Calculated properties

compound, space group, theory, stiffness matrix element C11 [GPa], stiffness matrix element C12 [GPa], stiffness matrix element C13 [GPa], stiffness matrix element C22 [GPa], stiffness matrix element C23 [GPa], stiffness matrix element C33 [GPa]
orthorhombic SbTe₂, Cmce, r²SCAN+rVV10, 79.5, 32.6, 53.0, 52.9, 23.9, 56.2